Calculated properties

When monoclinic CoCr₃Te₈ (space group C2/m, no. 12) is calculated with r²SCAN+rVV10, the ρ is 6.79 g/cm³, the ΔE vs. competing phases is 47 meV per atom, the cohesive energy is 3.31 eV atom⁻¹ and the electronic density of states at the Fermi level N(E_F) is 0.48 per eV per atom. We ran DFT (r2SCAN) on kesterite Cu₂ZnGeS₄ and found that its ρ is 4.40 g/cm³, its ΔE vs. competing phases is -6 meV per atom and its cohesive energy is 3.67 eV atom⁻¹. In the lab, Cu2ZnGeS4 (orthorhombic, Pmn21) shows a density of 4.35 g/cm³. When Tl16Hg7NbTe16 (space group P1) is calculated with r²SCAN+rVV10, the ρ is 8.48 g/cm³, the ΔE vs. competing phases is 55 meV per atom and the cohesive energy is 2.49 eV atom⁻¹. We ran r²SCAN+rVV10 on Te3Se (space group C2/m) and found that its ρ is 6.48 g/cm³, its ΔE vs. competing phases is 98 meV per atom, its cohesive energy is 2.47 eV atom⁻¹ and its electronic density of states at the Fermi level N(E_F) is 0.51 per eV per atom.